Simulation summary

According to r2SCAN with semicore states, an O atom (bonded to 2 In and 1 Ga at 1.85 to 2.16 Å) in non-crystalline InGaZnO₄ formed by cooling at 3 kelvin per picosecond (defect-free quenched configuration #2) (remark: such values missed their lab check; a learned potential made the glass) has a C_Q(¹⁷O) of -3.80 MHz.